DFT results

Task: estimate the r2SCAN result for AcAs (Fm-3m, no. 225).
Answer: formation energy from the elements -1.78 eV per atom

Q: What does r2SCAN give for monoclinic double perovskite Sr2HoSbO6?
A: The formation energy from the elements is -2.97 eV per atom.

Q: What does r2SCAN give for thorium monoselenide (P4/nmm, no. 129)?
A: The formation energy from the elements is -1.73 eV per atom.

Q: What does r2SCAN give for CdAl10O16 (R3m, no. 160)?
A: The formation energy from the elements is -3.12 eV per atom.